Hf<sub>2</sub>RhRu (space group Fm-3m, #225), substitutional iron on the rhodium site, 1 of 8 replaced; DFT-PBEsol; substitution energy 1.0 eV